Computed values

[RPBE+U] delafossite copper tantalum nitride, -0.8% (10-10) biaxial strain: hole mass (harmonic mean over directions) = 0.322 m_e
[PBEsol] ScZnInO4 (R3m), +1.5% biaxial strain in the (0001) plane: lattice constant a = 3.452 Å, lattice constant c = 26.08 Å, density = 5.354 g/cm³, mean distance to the nearest neighbour = 2.040 Å, shortest distance from In to its first shell of neighbours = 2.219 Å, longest distance from In to its first shell of neighbours = 2.252 Å
[PBEsol] delta2-molybdenum mononitride, +1% (0001) biaxial strain: density of states within about 0.2 eV of the Fermi level = 0.466 states/eV per atom, mean Fermi velocity = 6.933 10⁵ m/s, energy relative to the unstrained cell = 4.017 meV/atom, mean in-plane stress, positive in tension = 6.583 GPa
[PBEsol] anti-K2NiF4-type Ba4As2O, +0.8% (100) biaxial strain: mean electron effective mass = 0.20 m_e